DFT results

According to GGA-PBEsol, Sn3Pd2Au6Sb (space group Pmm2, orthorhombic) has a volume of 22 Å³ per atom. According to GGA-PBEsol, Hf2GeSiO8 (space group I-4, tetragonal) ((001) biaxial strain, ε = +0.5%) has a volume of 10 Å³ per atom. According to r²SCAN, SnAlNi (space group I4mm, tetragonal) has a volume of 17 Å³ per atom. According to HSE, Cu3IrTa4 (space group Pmmm, orthorhombic) (under uniaxial strain of +0.75% in the [010] direction) has a volume of 15 Å³ per atom.